Computed values

[LDA] monoclinic Hf0.5Zr0.5O2, space group P21/c, doped with zinc (3.12% of cation sites) and containing 1.56% compensating oxygen vacancies, ε_xx = ε_yy = +2% referred to the polar phase's (001) plane, this phase's own lowest-energy orientation, one SQS realization, Zr16Hf15ZnO63 (remark: not checked against measurements): calculated bandgap (counting any defect levels) = 3.70 eV
[HSE06 on r²SCAN+rVV10 geometries] B-substituted wurtzite GaN (8.33% cation-site substitution), ε = -3% (biaxial), (0001) film, Ga44B4N48 SQS supercell, collective wurtzite-to-wurtzite inversion via the layered-hexagonal geometry: calculated bandgap (at the transition state) = 3.03 eV
[PBEsol] rutile TiO2 with 4 Ga for Ti and 4 Sb for Ti in 8 formula units, lowest arrangement found, stress-free, space group P-421m (remark: not checked against measurements): calculated bandgap = 0.98 eV
[r²SCAN+rVV10] ZrO2 (Pca2₁) doped with Ge at 6.25% of the cation sublattice, ε_xx = ε_yy = +2% referred to the polar phase's (111) plane, this phase's own lowest-energy orientation, one SQS realization, Zr30Ge2O64 (remark: not checked against measurements; the best-oriented polar phase is strongly distorted): calculated bandgap (counting any defect levels) = 4.35 eV
[HSE06] wurtzite AlN co-doped with Zn (25% of cation sites) and Si (25% of cation sites), relaxed lattice parameters and positions (zero stress), one Al24Zn12Si12N48 SQS, no configurational averaging (remark: this method missed its lab check): calculated bandgap (counting any defect levels) = 3.65 eV
[HSE06] P42/nmc Hf0.5Zr0.5O2 containing 3.12 cation% Al, 3.12 cation% Sc and compensating vacancies on 1.56% of O sites, relaxed lattice parameters and positions (zero stress), one Hf15Zr15AlScO63 SQS, no configurational averaging (remark: not checked against measurements; the tetragonal cell is distorted, and is tetragonal only on average): calculated bandgap (counting any defect levels) = 5.74 eV
[LDA] monoclinic (P21/c) Hf0.5Zr0.5O2 with Sr on 6.25% of the cation sites and compensating vacancies on 3.12% of the O sites, clamped to the polar phase's (001) plane at 0% biaxial strain, in its own lowest orientation, one quasi-random Hf15Zr15Sr2O62 cell (remark: not checked against measurements): calculated bandgap (counting any defect levels) = 3.72 eV
[r²SCAN+rVV10] bilayer MoSe2 (bottom)/MoSSe (top, S-Mo-Se going up) with stacking sequence AbA CaC, atomic planes listed from the bottom, A/B/C for anions, layers strained to share one in-plane unit cell (remark: not checked against measurements): calculated bandgap = 0.81 eV
[HSE06 on r²SCAN+rVV10 geometries] wz-AlN with B on 25% of all cation sites, added plane by plane to adjacent (0001) layers, Al36B12N48 cell relaxed to zero stress, spatially uniform P reversal passing through the layered hexagonal configuration: calculated bandgap (at the transition state) = 4.25 eV
[HSE06 on r²SCAN+rVV10 geometries] antipolar orthorhombic (Pbca) Hf0.5Zr0.5O2 with Ga on 6.25% of the cation sites and compensating vacancies on 1.56% of the O sites, clamped to the polar phase's (111) plane at 0% biaxial strain, in its own lowest orientation, one quasi-random Hf15Zr15Ga2O63 cell (remark: not checked against measurements): calculated bandgap (counting any defect levels) = 5.27 eV
[HSE06 on r²SCAN+rVV10 geometries] HfO2 (Pca2₁) doped with Ti at 6.25% of the cation sublattice, (001) epitaxial film, -2% biaxial strain, alloy modeled by one Hf30Ti2O64 SQS, polarization reversal of 32 formula units along the lowest path found without constraints: calculated bandgap (at the transition state) = 4.75 eV
[DD-PBE0 on r²SCAN+rVV10 geometries] TiO2 anatase, C2/m film in (101) orientation, strained +3% along both in-plane directions (remark: not checked against measurements): calculated bandgap = 3.54 eV
[DD-PBE0 on r²SCAN+rVV10 geometries] anatase polymorph of TiO2 with substitution of 1 Ti by La and 1 O by F in every 8 formula units, lowest-energy configuration found, relaxed to zero stress, space group Cm (remark: not checked against measurements; functionals give different space groups): calculated bandgap = 3.74 eV
[HSE06 on r²SCAN+rVV10 geometries] wurtzite AlN with Mg on 4.17% of the cation sites and Si on 4.17% of the cation sites, stress-free, one quasi-random Al44Mg2Si2N48 cell, uniform polarization reversal through the layered hexagonal structure: calculated bandgap (at the transition state) = 4.48 eV
[HSE06 on r²SCAN+rVV10 geometries] rutile TiO2 supercell (16 formula units) with 1 Be and 2 Ta substituting for Ti atoms, lowest-energy configuration found, relaxed to zero stress, space group Cm (remark: not checked against measurements; the rutile cell is partly reconstructed; the rutile cell can't hold a distortion that may lower it): calculated bandgap = 3.55 eV
[HSE06 on r²SCAN+rVV10 geometries] polar Pca2₁ Hf0.5Zr0.5O2 containing Mg on 3.12% of cation sites together with compensating O-site vacancies on 1.56% of O sites, no applied stress, one quasirandom Zr16Hf15MgO63 supercell, lowest-energy route found for polarity inversion of 32 f.u., path unconstrained: calculated bandgap (at the transition state) = 5.67 eV
[HSE06 on r²SCAN+rVV10 geometries] In-substituted wurtzite GaN (8.33% cation-site substitution), (0001) growth plane, 0% biaxial strain, disorder represented by a single quasi-random Ga44In4N48 supercell (remark: this method missed its lab check): calculated bandgap (counting any defect levels) = 2.93 eV
[HSE06 on r²SCAN+rVV10 geometries] polar Pca2₁ Hf0.5Zr0.5O2 containing Y on 6.25% of cation sites together with compensating O-site vacancies on 1.56% of O sites, (111) growth plane, -2% biaxial strain, disorder represented by a single quasi-random Hf15Zr15Y2O63 supercell (remark: not checked against measurements): calculated bandgap (counting any defect levels) = 4.88 eV
[HSE06 on r²SCAN+rVV10 geometries] wurtzite GaN with Sc on 8.33% of the cation sites, (0001) film at +2% biaxial strain, one quasi-random Ga44Sc4N48 cell, lowest unconstrained path found for polarization reversal in 48 formula units: calculated bandgap (at the transition state) = 3.00 eV
[HSE06 on r²SCAN+rVV10 geometries] SrZrO3 with the perovskite structure, P21/c film in (111) orientation, strained -2% along both in-plane directions (remark: not checked against measurements): calculated bandgap = 5.41 eV
[HSE06 on r²SCAN+rVV10 geometries] polar orthorhombic (Pca21) ZrO2, (111) film at -2% biaxial strain, lowest unconstrained path found for polarization reversal in 32 formula units: calculated bandgap (at the transition state) = 5.64 eV
[HSE06 on r²SCAN+rVV10 geometries] Hf0.5Zr0.5O2 (Pca2₁) doped with Ti at 6.25% of the cation sublattice, (111) growth plane, +2% biaxial strain, disorder represented by a single quasi-random Hf15Zr15Ti2O64 supercell (remark: not checked against measurements): calculated bandgap (counting any defect levels) = 4.68 eV
[LDA] Lu-substituted wurtzite AlN (33.3% cation-site substitution), (0001) growth plane, -3% biaxial strain, disorder represented by a single quasi-random Al32Lu16N48 supercell (remark: the same calculation in HSE06 missed its lab check): calculated bandgap (counting any defect levels) = 3.27 eV
[HSE06 on r²SCAN+rVV10 geometries] Cr-substituted wurtzite AlN (16.7% cation-site substitution), relaxed lattice parameters and positions (zero stress), one Al40Cr8N48 SQS, no configurational averaging (remark: this method missed its lab check): calculated bandgap (counting any defect levels) = 1.49 eV